First-principles data

rev-vdW-DF2 predicts that MoCl adsorbed on Mo(110) precovered with 6.2 I per nm² (1.12 nm² cell) (remark: this method missed its lab check on clean surfaces) has a formation energy (against Mo(s), HCl(g) and H2(g)) of -0.11 eV and a change in adsorption energy from the clean surface (positive if weaker) of 0.62 eV.

optB88-vdW//rev-vdW-DF2 gives CH3CHNHCH3 on the (111) surface of iridium (remark: the same calculation in rev-vdW-DF2 missed its lab check) a formation energy (against CH4(g), NH3(g) and H2(g)) of 1.01 eV.

rev-vdW-DF2 gives Al(CH3CH(CH2)CH3)Cp adsorbed on Al/Co-terminated CoAl(110) (remark: this method missed its lab check; the program warned about an electronic state) a formation energy (against Al(s), CH4(g) and H2(g)) of 5.36 eV.

rev-vdW-DF2 gives RuO on N/Ru(0001) at an N precoverage of 5.9 atoms/nm² (cell cross-section 1.02 nm^2) (remark: this method missed its lab check on clean surfaces) a formation energy (against Ru(s), H2O(g) and H2(g)) of 1.37 eV and a change in adsorption energy from the clean surface (positive if weaker) of 0.15 eV.

HISS gives a Ge vacancy near the interface of pseudomorphic Si0.5Ge0.5 on Si(001) (3.5 Å into the Si0.5Ge0.5 from interface 1, at a site bonded to 2 Ge + 2 Si, Fermi level at the VBM of Si0.5Ge0.5, against Ge) (remark: one site in one model; a nearby site is lower; a lower state of another sort isn't counted; not checked against measurements) a formation energy (charge 0) of 3.92 eV.

DD-PBE0 gives substitutional F on the O site in amorphous In-Ga-O (In:Ga = 2:1) (on O site, pre-defect bond distances to Ga/In/In = 1.83/2.03/2.11 Å, EC − EF = 0, w.r.t. ½F2 and ½O2) (remark: a learned potential made the glass; not checked against measurements; one site in one model; the ion has left its site, so it's more like an interstitial near a neutral vacancy) a formation energy (charge -1) of 0.65 eV.

r2SCAN+rVV10//rev-vdW-DF2 predicts that CH3NCH2CHN(CH3)CH3* on Ni/Si-terminated NiSi(111) (remark: the same calculation in rev-vdW-DF2 missed its lab check) has a formation energy (against CH4(g), NH3(g) and H2(g)) of 3.59 eV.

rev-vdW-DF2 predicts that NHN on the (211) surface of rhodium (remark: this method missed its lab check) has a formation energy (against NH3(g) and H2(g)) of 0.88 eV.

r2SCAN+rVV10//rev-vdW-DF2 predicts that Ni(tmeda)(CH3)Cl adsorbed on Al/Ni-terminated NiAl(110) (tmeda: tetramethylethylenediamine) (remark: the same calculation in rev-vdW-DF2 missed its lab check; a bond is so stretched that an adsorbate may be little more than its pieces) has a formation energy (against Ni(s), CH4(g), NH3(g), HCl(g) and H2(g)) of 5.59 eV.

r2SCAN meta-GGA predicts that interstitial molecular N2 in amorphous InGaZnO4 quenched at 3 K/ps (at a void-edge site hosting molecular N2 at q = 0, neither N coordinated to a metal, EF = EC, N2 gas reference) (remark: a learned potential made the glass; not checked against measurements; without dispersion; one site in one model) has a formation energy (charge 0) of 0.76 eV.

r2SCAN+rVV10//rev-vdW-DF2 gives SiHI2 adsorbed on Si-terminated NbSi2(10-12) (remark: the same calculation in rev-vdW-DF2 missed its lab check; some starts fell apart, so it may be short-lived) a formation energy (against HI(g), SiH4(g) and H2(g)) of -2.62 eV.

HSE06 hybrid DFT gives Si4O5N2/Si(001) interface with a nearby oxygen vacancy (d = 2.8 Å into a-Si4O5N2 from interface 1, 2 Si nearest neighbors, EF − EV(Si) = 0, O2-molecule chemical potential) (remark: one site in one model; not checked against measurements) a formation energy (charge +2) of 6.87 eV and a formation energy (charge +1) of 6.59 eV.

r2SCAN+rVV10//rev-vdW-DF2 gives SiF2CH3 on CsCl-structured RuSi(110), mixed Ru/Si termination (remark: the same calculation in rev-vdW-DF2 missed its lab check) a formation energy (against CH4(g), SiH4(g), HF(g) and H2(g)) of -3.58 eV.

RPBE//rev-vdW-DF2 predicts that Ru(Me-amd)(CO)2 adsorbed on Al-terminated RuAl(100) (Me-amd: N,N'-dimethylacetamidinate) (remark: the same calculation in rev-vdW-DF2 missed its lab check; some starts fell apart, so it may be short-lived) has a formation energy (against Ru(s), CH4(g), NH3(g), H2O(g) and H2(g)) of 7.91 eV.

optB88-vdW//rev-vdW-DF2 predicts that MoCl* on Si-terminated tetragonal MoSi2(112) with O* preadsorbed at 12.1 nm⁻² (cell cross-section 1.24 nm^2) (remark: the same calculation in rev-vdW-DF2 missed its lab check on clean surfaces; the surface itself rearranges; the layer rearranges into a higher form than its reference, and a lower one may exist; an adsorbed atom has sunk below the surface; the layer has a lower arrangement that the search missed; may include a further rebuilding of the surface) has a formation energy (against Mo(s), HCl(g) and H2(g)) of 0.62 eV and a change in adsorption energy from the clean surface (positive if weaker) of 2.10 eV.

rev-vdW-DF2 predicts that SiHBr(ads) on TaSi2(10-12) with Si termination (remark: this method missed its lab check; the surface itself rearranges) has a formation energy (against SiH4(g), HBr(g) and H2(g)) of -1.81 eV.

DFT (PBEsol) gives an Cu vacancy in the (100) surface of fcc Cu (in a larger supercell of 175 lattice sites, no surface reconstruction) (remark: not checked against measurements) a formation energy (against the bulk) of 0.58 eV.

r2SCAN meta-GGA predicts that substitutional Cl on the O site in amorphous In-Ga-O (In:Ga = 3:1) (O position with first-shell Ga at 1.81, 1.99 Å and In at 2.10 Å in the undefected host, EF at the CB minimum, (1/2)Cl2 and (1/2)O2 as energy references) (remark: a learned potential made the glass; not checked against measurements; one site in one model) has a formation energy (charge +1) of 1.95 eV.

HSE06 hybrid DFT gives near-interfacial H_i defect in an a-HfO2/a-SiO2 stack (5.5 Å from interface 2 in a-HfO2, bonded to 1 O for q = +2 and to 3 Hf for q = -1, EF at the VBM of a-HfO2, relative to H2 molecules) (remark: one site in one model; a charge may be bound only by the small cell; not checked against measurements) a formation energy (charge +2) of -3.37 eV.

RPBE//rev-vdW-DF2 gives Cp adsorbed on Si/Ti-terminated C54-TiSi2(131) (axes a < b < c) (remark: the same calculation in rev-vdW-DF2 missed its lab check) a formation energy (against CH4(g) and H2(g)) of 5.40 eV.

r2SCAN+rVV10//rev-vdW-DF2 predicts that TiBr2 adsorbed on Al-terminated Al3Ti(110) (remark: the same calculation in rev-vdW-DF2 missed its lab check) has a formation energy (against Ti(s), HBr(g) and H2(g)) of -4.12 eV.

rev-vdW-DF2 gives MoO2(HCl)(NH)/β-Mo2N(001) (mixed Mo/N termination) (remark: this method missed its lab check; some starts fell apart, so it may be short-lived) a formation energy (against Mo(s), HCl(g), NH3(g), H2O(g) and H2(g)) of -2.80 eV.

r2SCAN+rVV10//rev-vdW-DF2 predicts that Ta(CH3C(CH2)(CH3)N) adsorbed on N-terminated ε-TaN(10-11) (remark: the same calculation in rev-vdW-DF2 missed its lab check) has a formation energy (against Ta(s), CH4(g), NH3(g) and H2(g)) of 2.18 eV.

HSE06 hybrid DFT predicts that one H sitting in an O vacancy of amorphous In-Zn oxide having In:Zn = 5:1 (mean over 6 sites with 4 In around the site, Fermi level at the conduction band minimum, against ½O2 and ½H2) (remark: a learned potential made the glass; not checked against measurements) has a formation energy (charge +1) of 2.54 eV.